First-principles data

| Compound | Space group | Case | Theory | Result |
|---|---|---|---|---|
| YAg2 | I4/mmm | (100) surface, 9.1 Å film | PBE | density of states within about 0.2 eV of the Fermi energy 0.600 states/eV per atom |
| NiAs-type CrTe(112̄0) slab | P6₃/mmc | t_film = 8.1 Å | LDA | net spin moment 1.7 μB/atom |